Computed values

compound, space group, functional, result
TiO(IO3)2, Cmc21, r2SCAN+rVV10, average Bader charge of Ti 2.36 e; average Bader charge of I 2.76 e; average Bader charge of O -1.13 e
Ca4Pd, I41/amd, r2SCAN, electric field gradient (EFG) V_zz at calcium nuclei -1.96 ×10²¹ V/m²; asymmetry parameter η of the Ca EFG tensor 0.49; absolute value of eQV_zz/h at the calcium nucleus 1.93 MHz; highest ν_NQR(Ca) 0.403 MHz; electric field gradient (EFG) V_zz at palladium nuclei -7.28 ×10²¹ V/m²; asymmetry parameter η of the Pd EFG tensor 0.00
yttrium palladium telluride Y₃PdTe₂, C2/m, r2SCAN+rVV10, "optical dielectric constant (real part, 633 nm) 4.9; Im(ε) at 633 nm 5.3"
Au2 Cu1 Ge1 Te4, I-4, r2SCAN+rVV10, Cu-3d N(E_F) per eV per Cu atom 0.31; Au-5d N(E_F) per eV per Au atom 0.28; Ge-4s N(E_F) per eV per Ge atom 0.019; Ge-4p N(E_F) per eV per Ge atom 0.079; Te-5s N(E_F) per eV per Te atom 0.008; Te-5p N(E_F) per eV per Te atom 0.60
Ba1 Mg1 O7 Si2 Sr1, P2₁, HSE06, calculated electronic band gap 6.30 eV
BaTm6Ge7O24, P21/m, r2SCAN, hole band mass in a direction inclined at 6° to [100] 7.5 m0; hole eff. mass (b direction) 12 m0; hole effective mass m_h* at 6° from the (001) normal 28 m0
yttrium cobalt silicide YCoSi, I4/mmm, r2SCAN, magnetization M 0.00 μ_B/atom
Nb₂CrMn intermetallic, P4/mmm, r2SCAN, "optical dielectric constant (real part, 633 nm) 13; Im(ε) at 633 nm 31"
indium chromium vanadium chloride InCrVCl₆, P312, r2SCAN+U+rVV10, per-atom electron population of the occupied In(5s) states 1.9; occupied In 5s band center relative to the valence band maximum -2.73 eV; per-atom electron population of the occupied In(5p) states 0.7; per-atom electron population of the occupied Cr(3d) states 4.5; occupied Cr 3d band center relative to the valence band maximum -3.84 eV; per-atom electron population of the occupied V(3d) states 3.6
Na₄CP₂O₇·2H₂O, P-4, r2SCAN+rVV10, mean Bader basin volume V_Bader of Na 8.5 Å³; mean Bader basin volume V_Bader of H 1.9 Å³; mean Bader basin volume V_Bader of C 10.0 Å³; mean Bader basin volume V_Bader of P 3.5 Å³; mean Bader basin volume V_Bader of O 18.0 Å³
V₂RuIr₅ intermetallic, Amm2, r2SCAN, ε_2^inter(0.5 eV) 70; ε_2^inter(0.75 eV) 48; ε_2^inter(1 eV) 35; ε_2^inter(1.25 eV) 45; ε_2^inter(1.5 eV) 46; ε_2^inter(2 eV) 49
Ti2MnIr2AuAl2, P-4m2, r2SCAN, "optical dielectric constant (real part, 633 nm) 16; Im(ε) at 633 nm 20"
Hf₂ZrSn intermetallic, P4/mmm, r2SCAN, spectral extent of optical hyperbolicity 0.00 eV; interband ε_2 averaged over 800–2500 nm 45
NdB6, Pm-3m, r2SCAN, absorption cross section per unit volume of a small sphere in water from 400 to 700 nm 14 μm²/μm³; absorption cross section per unit volume of a small sphere in water from 700 to 1350 nm 24 μm²/μm³
Fe1 In2 Ir2 Ni1 Ti2, P-4m2, r2SCAN, ρλ along the worst axis 17.1 ×10⁻¹⁶ Ω m²
lithium mercury plutonium chloride Li₂HgPuCl₈, P2/m, r2SCAN+U, nearest-neighbour Hg–Cl distance 2.43 Å; nearest-neighbour Pu–Cl distance 2.57 Å; nearest-neighbour Li–Cl distance 2.61 Å